Computed values

1. TmMn4Al8 in I4/mmm: r²SCAN resistivity–mean free path product along the worst axis 36.9 ×10⁻¹⁶ Ω m²
2. AlGa4 in P4/mmm: r²SCAN resistivity–mean free path product along the worst axis 8.98 ×10⁻¹⁶ Ω m²
3. Ga2Au2Sr in I4/mmm: r²SCAN resistivity–mean free path product along the worst axis 13.9 ×10⁻¹⁶ Ω m²
4. Ag4Cl6F in C2: r2SCAN+rVV10 resistivity–mean free path product along the worst axis 74.5 ×10⁻¹⁶ Ω m²
5. Ga3ZnAu4Ca2 in P-4m2: r²SCAN resistivity–mean free path product along the worst axis 24.5 ×10⁻¹⁶ Ω m²
6. NbTeSe in P3m1: r2SCAN+rVV10 resistivity–mean free path product along the worst axis 33.0 ×10⁻¹⁶ Ω m²
7. Au4Y3Si4 in Immm: r²SCAN resistivity–mean free path product along the worst axis 58.2 ×10⁻¹⁶ Ω m²
8. Mo2V3B6 in Cmmm: r²SCAN resistivity–mean free path product along the worst axis 13.6 ×10⁻¹⁶ Ω m²
9. Ni2La3Si2 in Immm: r²SCAN resistivity–mean free path product along the worst axis 43.8 ×10⁻¹⁶ Ω m²
10. RhEu2SbO7 in Imma: r²SCAN resistivity–mean free path product along the worst axis 152 ×10⁻¹⁶ Ω m², current spin polarization 100 %
11. Ga2CuPdY in I-4m2: r²SCAN resistivity–mean free path product along the worst axis 11.2 ×10⁻¹⁶ Ω m²
12. Pt9CrTa2 in P4/mmm: r²SCAN resistivity–mean free path product along the worst axis 50.3 ×10⁻¹⁶ Ω m², current spin polarization 32 %
13. Mn3Y2Ge4 in Cmce: r²SCAN resistivity–mean free path product along the worst axis 45.6 ×10⁻¹⁶ Ω m², current spin polarization 30 %
14. Sn2Al3RuLa3 in P-62m: r²SCAN resistivity–mean free path product along the worst axis 35.2 ×10⁻¹⁶ Ω m²
15. SrMo6Te6 in P-6: r2SCAN+rVV10 resistivity–mean free path product along the worst axis 703 ×10⁻¹⁶ Ω m²
16. Ni5Pd2Pt2 in C2/m: r²SCAN resistivity–mean free path product along the worst axis 9.53 ×10⁻¹⁶ Ω m², current spin polarization 42 %
17. Pt8Pd2Ta in C2/m: r²SCAN resistivity–mean free path product along the worst axis 15.5 ×10⁻¹⁶ Ω m²
18. NbCuGeSi in P4/nmm: r²SCAN resistivity–mean free path product along the worst axis 45.0 ×10⁻¹⁶ Ω m²
19. Rh4Zr3As4 in Pm: r²SCAN resistivity–mean free path product along the worst axis 46.0 ×10⁻¹⁶ Ω m²
20. AuY6Se3S2 in C2/m: r²SCAN resistivity–mean free path product along the worst axis 39.4 ×10⁻¹⁶ Ω m²
21. ScMgZn4 in P6/mmm: r²SCAN resistivity–mean free path product along the worst axis 11.5 ×10⁻¹⁶ Ω m²
22. Ag6LaCa5 in Cmmm: r²SCAN resistivity–mean free path product along the worst axis 16.7 ×10⁻¹⁶ Ω m²
23. Sn7Au5 in C2/m: r²SCAN resistivity–mean free path product along the worst axis 22.1 ×10⁻¹⁶ Ω m²
24. Al2GaPd8 in Immm: r²SCAN resistivity–mean free path product along the worst axis 19.9 ×10⁻¹⁶ Ω m²
25. Sn2CuPdLa in P2_1/m: r²SCAN resistivity–mean free path product along the worst axis 23.4 ×10⁻¹⁶ Ω m²
26. HgCaSi in Cmcm: r²SCAN resistivity–mean free path product along the worst axis 36.5 ×10⁻¹⁶ Ω m²
27. PdIrNb2 in P4/mmm: r²SCAN resistivity–mean free path product along the worst axis 6.90 ×10⁻¹⁶ Ω m²
28. Ga2ZnSr in Pnma: r²SCAN resistivity–mean free path product along the worst axis 53.7 ×10⁻¹⁶ Ω m²
29. Sn4Zn3PtBa2 in P-4m2: r²SCAN resistivity–mean free path product along the worst axis 50.2 ×10⁻¹⁶ Ω m²
30. PdMg2CaBa in P4/mmm: r²SCAN resistivity–mean free path product along the worst axis 23.2 ×10⁻¹⁶ Ω m², current spin polarization 6 %
31. Ni2CeGe2 in I4/mmm: r²SCAN resistivity–mean free path product along the worst axis 15.0 ×10⁻¹⁶ Ω m²
32. ZnCa2Sb2 in Ibam: r2SCAN+rVV10 resistivity–mean free path product along the worst axis 480 ×10⁻¹⁶ Ω m²